Within r2SCAN, MgPd4GaAl2 (R-3m, No. 166) is found to have a mean Bader charge (Mg) of 1.61 e, a mean Bader charge (Pd) of -1.36 e, a mean Bader charge (Ga) of 0.53 e and a mean Bader charge (Al) of 1.66 e.